Calculated properties

The reaction HfCl4 → HfCl3* + Cl* on clean Ir(111) surface (1.02 nm² surface unit cell) was studied in optB88-vdW//r2SCAN+rVV10 (remark: not checked against measurements), where its E(adsorbed products) − E(separated reactants) equals -1.35 eV.